{"compound": "AlAs (aluminum arsenide)", "space_group": "#216", "system": "C_As at the Al core of the 30° Shockley partial dislocation, Burgers vector 1/6⟨112⟩, line along ⟨110⟩, glide plane (111), core structure: glide set, with its core atoms paired along the line, one defect per 16.1 Å of line", "method": "DFT-r2SCAN", "distance between carbon and its closest atom in the bulk, charge -1 [angstrom]": 2.02, "Löwdin charge of C in the bulk, charge state -1 [e]": -1.05}